Calculated properties

Crystal  Space group  Functional  Result
Th<sub>2</sub>MnN<sub>3</sub>  Immm  DFT (r2SCAN)  ferromagnetic stabilization energy at fixed geometry -103.2 meV per magnetic atom; Δ(E_↑↓ − E_↑↑) per 1% increase in cell volume 6.50 meV per magnetic atom; ferromagnetic moment size normalised to that in the antiparallel configuration 1.08; relative volume excess of the ferromagnetic state over the antiparallel spin state 0.60 %
V<sub>2</sub>NaCl<sub>6</sub>  R3  r2SCAN+U  ferromagnetic stabilization energy at fixed geometry 8.2 meV per magnetic atom; Δ(E_↑↓ − E_↑↑) per 1% increase in cell volume -0.20 meV per magnetic atom; relative volume excess of the ferromagnetic state over the antiparallel spin state -0.10 %; ferromagnetic moment size normalised to that in the antiparallel configuration 1.01